Simulation summary

| Formula | Symmetry | Case | Theory | Remark | Result |
|---|---|---|---|---|---|
| A-type La2O3 | - | Cr_La, charge -2, spin 5/2, about C1 symmetry, nucleus: Cr with 2 O at 2.03 Å, part of the defect and with the most spin | hybrid DFT (HSE06) | this charge is never the stable one; the ground state is unsure | spin-up minus spin-down electron count in the atom's Voronoi cell 4.438 electrons; s-projected spin magnetization within the atom's PAW sphere 0.094 electrons; local p-channel spin population (PAW-sphere projection) 0.030 electrons; d-orbital spin population in the atom's PAW sphere 3.981 electrons |
| clean α-Al2O3(0001) surface | - | ordered monolayer of the carboxylic acid C7H5F9O2 (R-COOH → RCOO* + H*, R = 1H,1H,2H,2H-perfluorohexyl, H* on a surface anion), areal density 2.56 nm⁻², 1-molecule supercell | optB88-vdW on rev-vdW-DF2 geometries | not checked against measurements; includes a rearrangement of the surface | ΔE_rxn per molecule (vs uncoated surface + gas, negative if favourable) -3.07 eV |
| amorphous In-Ga-Zn-O (In:Ga:Zn = 1:2:1) | - | H atom (of a hydroxyl; nearest O at 0.970 and 2.19 Å; its O has Ga at 1.93 Å (which has 5 O), Ga at 1.94 Å (4 O)) at interstitial H (charge +1; as a hydroxyl; nearest metals Ga at 2.5 Å, Ga at 2.5 Å, Zn at 2.9 Å, In at 3.0 Å and In at 3.9 Å) | DFT (r2SCAN) | such values missed their lab check, which had only other elements; a learned potential made the glass | ²H quadrupolar coupling constant (C_Q) 0.283 MHz; ηQ 0.09 |
| amorphous gallium-zinc oxide (2:1 Ga:Zn) | - | Zn atom (bonded to 4 O; 3.37 Å from the defect) at an O vacancy with two H 3.4 and 5.8 Å away (charge +2; as one H on metal and a hydroxyl; the missing O was bonded to 2 Ga and 1 Zn; the metals nearest to the vacant site are Ga at 1.7 Å, Ga at 2.0 Å, Zn at 2.2 Å, Ga at 3.3 Å and Zn at 3.4 Å) | DFT (r2SCAN) | such values missed their lab check; a learned potential made the glass; includes a lasting rearrangement of the glass | ⁶⁷Zn quadrupole coupling constant (C_Q) -24.3 MHz; ηQ 0.41 |
| bare Pt(111) | - | ordered monolayer of the sulfonic acid C10H5F17O3S (R-SO3H → RSO3* + ½ H2, R = 1H,1H,2H,2H-perfluorodecyl), 3 molecules per nm², 1 per cell | r2SCAN+rVV10 on rev-vdW-DF2 geometries | not checked against measurements | ΔE_rxn per molecule (vs uncoated surface + gas, negative if favourable) -1.51 eV; work function of the unfunctionalized surface 5.84 eV |
| CN on Al/Cu-terminated θ-CuAl2(101) | - | - | rev-vdW-DF2 | this method missed its lab check | formation energy referenced to gas-phase CH4, NH3 and H2 2.38 eV |
| Ru2Al3 | I4/mmm | Sb migration by the vacancy mechanism, on Al's site, paired with a vacancy of Al | DFT (r2SCAN) | this method missed its lab check; an upper bound | Q at fixed vacancy concentration 1.05 eV |
| one Ta adatom at the A step of Cu(111), the step with a square microfacet | - | - | DFT (PBEsol) | the same calculation in r2SCAN+rVV10 missed its lab check on metal adatoms; the adatom is metastable, as it's lower once it enters or rearranges the surface; functionals disagree on its spin | adsorption energy at the step foot, relative to the free atom (negative = bound) -6.120 eV |
| bond-breaking step that turns adsorbed SiH3I into adsorbed SiH3 plus iodine adatom on Co/Si-terminated CoSi2(110) | - | - | optB88-vdW//rev-vdW-DF2 | not checked against measurements | ΔE of reaction with adsorbates at infinite separation -0.43 eV |
| α-cristobalite SiO2(101) surface with 4.9 single silanol groups per nm² | - | band of the O-H stretch of OH bonded to Si (one mode per cell) at the reacting site before the step O-Ru(C5H5)(CO)2* + H2O → O-Ru(OH)(CO)2* + CpH (earlier: RuCpEt(CO)2 binds at O-H and loses Et as C2H6), supercell cross-section 1.6 nm² | r2SCAN+rVV10 | - | average interatomic distance in the bonds that stretch 0.963 Å; Cartesian interatomic force constant along the bond 49.4 eV/Å² |
| gas-phase reaction e + GeCl3(NiPr2) → NiPr2⁺ + GeCl3⁻ + e (ion-pair formation, rearranged cation) | - | - | r2SCAN-D4//ωB97X-D3(BJ) | not checked against measurements | thermochemical reaction threshold ΔE(0 K) 3.71 eV |
| amorphous In-Ga-Zn-O (In:Ga:Zn = 4:1:1) | - | O atom (bonded to 4 In; 3.38 Å from the defect) at interstitial H (charge +1; as a hydroxyl; nearest metals In at 2.4 Å, In at 2.6 Å, In at 2.7 Å, Ga at 2.8 Å and Ga at 2.8 Å) | DFT (r2SCAN) | such values missed their lab check; a learned potential made the glass; includes a lasting rearrangement of the glass | C_Q (e²qQ/h) of ¹⁷O -1.41 MHz; ηQ 0.53 |
| the reaction SiHCl3* → SiHCl2* + Cl* on Si-terminated MnP-type RhSi(011) (axes b < a < c) precovered with 12.6 Si per nm² | - | 1.58 nm² cell | harmonic transition-state theory on RPBE//rev-vdW-DF2 | the surface itself rearranges; the search may have missed a lower arrangement of the layer; the saddle is mainly another motion than the bond's breaking | 300 °C reverse rate constant per site at unit coverages, log10(k/s⁻¹) -0.7 |
| amorphous gallium-zinc oxide (1:1 Ga:Zn) | - | Zn atom (neighbours O at 1.95, 1.95 and 2.04 Å; H at 1.58 Å; nearest metal Ga at 2.71 Å; 1.58 Å from the defect) at an O vacancy holding one H (charge 0; as H on metal; the missing O was bonded to 1 Ga and 3 Zn; nearest metals Zn at 1.8 Å, Ga at 1.9 Å, Zn at 1.9 Å, Zn at 2.0 Å and Zn at 3.7 Å) | HSE06 on r2SCAN geometries | a learned potential made the glass; it may ionize in a larger cell; this form is never the stable one in HSE06 | s-projected atomic spin population (PAW sphere) 0.011 electrons; l = 1 projected spin population in the atom's PAW augmentation sphere 0.012 electrons; d-projected spin population within the atomic PAW sphere 0.004 electrons |
| aqueous conversion of [Cd(C2H7NO)(OH)(H2O)4]⁺ (octahedral, singlet, ligand bound by 1 amine N, protonated at alcohol O) to [Cd(C2H7NO)(OH)(H2O)2]⁺ (square pyramidal, singlet, ligand bound by 1 alcohol OH and 1 amine N, protonated at coordinated alcohol O) | - | balanced by liquid water; ligand, in any protonation state: ethanolamine | LC-ωPBE-D3(BJ)/SMD//B3LYP-D4 with no outer waters | not checked against measurements | standard-state Gibbs free energy change (25 °C) -20.3 kJ/mol |
| a free-standing (010) film of 6 cation layers cut from polar orthorhombic (Pca21) Hf0.5Zr0.5O2 | - | polar axis c, Hf and Zr in alternate planes, 2×1 cell, bare, doped with 2 Y for Hf and 1 O vacancy per 53 Å² cell, dopants in the second cation layer | r2SCAN+rVV10 | not checked against measurements; includes a move of the O vacancy to the surface | dopant formation energy with bixbyite Y2O3 as source and monoclinic HfO2 as sink -0.035 eV per Y; change in E_vac(dopant side) − E_vac(far side) due to doping -0.90 eV |
| gaseous Si(tBu)F3 | - | name: (tert-butyl)trifluorosilane | CCSD(T)//ωB97X-D3(BJ) | the ion is at best metastable; a dipole-bound anion wouldn't show in this basis | EA_ad -0.94 eV |
| amorphous indium-gallium oxide (1:5 In:Ga) | - | O atom (bonded to 3 Ga at 1.86 to 1.94 Å), undefected host, quenched structure no. 3 | HSE06 on r2SCAN geometries | such values missed their lab check; a learned potential made the glass | C_Q (e²qQ/h) of ¹⁷O 5.07 MHz |
| ZnTe (F-43m) with P replacing 1.56% of the Te atoms (2.8×10²⁰ cm⁻³) | - | periodic impurity array (q = 0), undoped r2SCAN+rVV10 latt. params., w/o SOC | TASK on r2SCAN geometries | the same calculation in HSE06 missed its lab check | blue shift of the absorption edge 0.175 eV; m*h,opt 0.520 m_0; unscreened plasma energy ħω_p 0.858 eV |
| interstitial H in amorphous In-Sn-O with an In/Sn atomic ratio of 9/1 | - | N = 153 atoms, sample 3, EF − E_CBM = 0, with respect to ½H2 | hybrid DFT (HSE06) | a learned potential made the glass; the activation energy is too high, to judge by measurements on In-Ga-Zn oxides | sum of the lowest formation energy and the long-range migration barrier, charge +1 -0.24 eV |
| NaCl | Fm-3m | fully relaxed (111)[11-2] shear deformation | DFT (r2SCAN) | past the first instability in r2SCAN | effective elastic constant of the slowest sound wave at shear strain γ = 28% 2.0 GPa; effective elastic constant of the slowest sound wave at shear strain γ = 31.5% 0.3 GPa; effective elastic constant of the slowest sound wave at shear strain γ = 35% -1.3 GPa |
| OsSi | Pm-3m | free-standing wire, 0.81 nm across and running along [100],, 12 atoms/cell, cell formula Os6Si6 | DFT (r2SCAN) | magnetic here, unlike the bulk, perhaps spuriously; functionals differ widely on its moments; its moments gain little, and may vanish with more k-points | Fermi-level DOS per atom 0.698 states/(eV atom) |
| ZrSiO4 | I41/amd | nearest-neighbor La_Zr–N_O pair, charge 0, spin 1, about Cs symmetry, nucleus: Zr with 7 O at 2.05 to 2.30 Å and 1 N at 2.29 Å, 2.29 Å from the atom with the most spin | PBEsol on HSE06 geometries | the ground state is unsure | ⁹¹Zr quadrupole coupling constant CQ -20.5 MHz; spin-up minus spin-down electron count in the atom's Voronoi cell -0.018 electrons |
| SnF4 surface with (001) orientation | - | reaction SnI2* + 2 F* → Sn vacancy + SnF2I2(g) at a top Sn atom (originally bonded to 6 F), 1.65 nm^2 surface supercell | r2SCAN+rVV10 | not checked against measurements; a state may be metastable | E_des of the etch product 3.06 eV |